formula & symmetry & functional & bulk modulus [GPa] \\
\hline
tetragonal MgY$_3$Al$_2$ & P4/mmm, no. 123 & PBEsol & 59 \\
monoclinic Ca$_5$Pt$_4$ & C2/m, no. 12 & SevenNet-0 (machine-learned potential) & 58 \\
monoclinic NbIr$_2$ & C2/m, no. 12 & PBEsol & 301 \\
monoclinic La$_2$YIn$_3$S$_6$ & C2/m, no. 12 & SevenNet-0 (machine-learned potential) & 43 \\